DFT results

At the ωB97X-D3(BJ) level, an intermediate of the gas-phase ligand exchange MgCp2 + AlH3 → MgHCp + AlH2Cp (singlet spin state, old bonds retained alongside the new) shows a Mg–C distance (bond broken in the reaction) of 2.36 Å, a Mayer bond order of the Mg–C bond broken in the reaction of 0.74, an Al–H distance (bond broken in the reaction) of 1.65 Å, a Mayer bond order of the Al–H bond broken in the reaction of 0.53, a r_Mg–H (bond formed during the reaction) of 1.80 Å and a bond order (Mayer) of the Mg–H bond formed on going from reactants to products of 0.41.

At the r²SCAN level, interstitial C paired with Mg substituting for Ru in ruthenium (P6₃/mmc) (periodic simulation cell of 96 sites) shows a Mg–C distance in the lowest-energy configuration found of 2.11 Å.